Computed values

| formula | space group | case | functional | remark | maximum zone-center phonon frequency (no LO-TO splitting) [1/cm] |
|---|---|---|---|---|---|
| rock-salt YN | Fm3̄m, No. 225 | (110)-plane biaxial strain: +1.6% | GGA-PBEsol | without LO-TO splitting | 195 |